a mean-field microkinetic model on rev-vdW-DF2 (worse than guessing on published processes) gives thermally activated ALD of rhodium on Rh(100) with [RhCp(η4-butadiene)] in the first half-cycle and N2H4 in the second (doses: 10 Pa for 2 s then 100 Pa for 10 s, with 5 s purges) (remark: this model missed its lab check; the precursor already loosens a ligand as it lands; the model has no sink for the precursor's carbon, so any that stays limits growth; saturation is unsure, as dense layers rebuild the surface; no growth of Rh, with solid C favoured; that may be false, as this functional puts deposition too far uphill) a net Rh atom uptake per ALD cycle at 100 °C of 0.12 atoms/nm², a net Rh atom uptake per ALD cycle at 200 °C of 0.0083 atoms/nm² and a net Rh atom uptake per ALD cycle at 300 °C of 0.051 atoms/nm².